Within PET-MAD-S 1.6 (machine-learned potential), YGe2TaO8 (space group I-4, No. 82) is found to have a volume of 10.6 Å³ per atom.
Within r²SCAN+rVV10, Sn2PtS3Se3 (space group Cm) (-1% biaxial strain in the (001) plane) is found to have a volume of 23.0 Å³ per atom.